Simulation summary

Formula; Symmetry; System; Theory; Remark; Result
Li2CuSn2; -; (001) slab, film thickness ~10 Å; GGA-PBEsol; -; density of states N(E) averaged over approximately EF ± 0.2 eV 0.512 states/eV per atom
CoCu5Al(11-20) surface; R3m, rhombohedral; 3.8 Å thick film; GGA-PBEsol; -; net magnetization 0.2 μB per atom
Sc2Cr2CSi2(100) surface; C2/m, monoclinic; 4.2 Å thick film; r²SCAN; doubtful: the cell isn't fully relaxed; E_vac − EF 3.9 eV
Hf8Co4Cu3Rh; I4/mmm; -; GGA-PBEsol; doubtful: the cells may be in different spin or electronic states, so their differences needn't come from the stated change; density of states N(E) averaged over approximately EF ± 0.4 eV 0.894 states/eV per atom